{"formula": "Ga2 La1 Pt3", "sg": "#191", "case": "+3% biaxial strain in the (0001) plane", "xc": "DFT-PBEsol", "calculated bandgap [eV]": 0.0}